First-principles data

Compound & Case & Theory & Remark & Result \\
\hline
Si & substitutional silver next to interstitial hydrogen, charge +1, spin 1/2, about C1 symmetry, nucleus: Si with 4 Si at 2.33 to 2.36 Å, 6.14 Å from the atom with the most spin & HSE06 & the isotropic part lacks core polarization & isotropic ²⁹Si hyperfine coupling a -7.92 MHz; axial ²⁹Si hyperfine coupling b (A∥ = a + 2b) -3.94 MHz \\
gaseous SiCl(NH2)3 & name: triaminochlorosilane & binary-encounter-Bethe (BEB) theory on Hartree-Fock orbitals with an ωB97M-V threshold & not checked against measurements & electron-impact ionization rate coefficient (Maxwellian electrons, kT = 2 eV) 2.8e-16 m³/s; electron-impact ionization rate coefficient (Maxwellian electrons, kT = 3 eV) 2.4e-15 m³/s; electron-impact ionization rate coefficient (Maxwellian electrons, kT = 5 eV) 1.6e-14 m³/s; electron-impact ionization rate coefficient (Maxwellian electrons, kT = 10 eV) 8.8e-14 m³/s \\
amorphous form of InGaZnO4 & O atom (bonded to 1 In, 1 Ga and 3 Zn at 1.95 to 2.64 Å), non-defective cell, melt-quench realization 6 & LAK on r²SCAN geometries & such values missed their lab check; a learned potential made the glass & quadrupole coupling C_Q of ¹⁷O -2.68 MHz \\
p(2×1)-O/Mo(110) (0.5 ML, threefold hollow) & surface Mo atom (bonded to 2 O and 10 Mo, and to O of the adsorbate; 1.1 Å below the adsorbate-free surface's top heavy atom) beside intact adsorbed tricarbonyl(1,3-cyclohexadiene)ruthenium, adsorbed at a surface density of 0.89 × 10¹⁴ per cm² & r²SCAN+rVV10 & at best metastable, as a reacted form is lower & shortest bond length Mo-O 2.04 Å; longest bond length Mo-O 2.12 Å; shortest bond length Mo-Mo 2.63 Å; longest bond length Mo-Mo 3.18 Å; bond length Mo-O (to the adsorbate) 2.23 Å \\